{"formula": "InGaSe3", "sg": "Cmc21", "case": "sheet, 1 layer", "xc": "HSE06+D3(BJ)", "EA [eV]": 4.51}
{"formula": "KNaLaNbO5", "sg": "P4/nmm", "case": "(100) surface, 5.8 Å film", "xc": "DFT (r2SCAN)", "EA [eV]": 1.84}
{"formula": "trigonal Nb3SBr7", "sg": "P3m1", "case": "atomically thin sheet, 1 layer", "xc": "TASK", "remark": "doubtful", "EA [eV]": 4.92}
{"formula": "Mg2BN2Br", "case": "(010) slab, about 10 Å thick, with Ga for the outermost B", "xc": "WC", "EA [eV]": 2.88}
{"formula": "Rb5Cl4I", "sg": "I4/mmm", "case": "(100) surface, 9.6 Å film", "xc": "WC", "EA [eV]": 0.87}
{"formula": "Zn2CdTe3", "sg": "Cmc21", "case": "(100) surface, 19.7 Å film", "xc": "hybrid DFT (HSE06)", "EA [eV]": 3.48}
{"formula": "orthorhombic tin zinc oxide Sn2ZnO3", "sg": "Pmmn", "case": "atomically thin sheet, 2 layers", "xc": "SOGGA", "EA [eV]": 2.96}
{"formula": "Ba2AuP", "sg": "R3m", "case": "(11-20) surface, 11.4 Å film", "xc": "DFT (r2SCAN)", "EA [eV]": 2.03}